Calculated properties

Compound & Method & Remark & Reaction energy at infinite separation of the adsorbed species [eV] \\
\hline
CHCCHC(ads) → CCHCC(ads) + H(ads) on IrAl(110) with mixed Al/Ir termination & rev-vdW-DF2 & not checked against measurements & 0.43 \\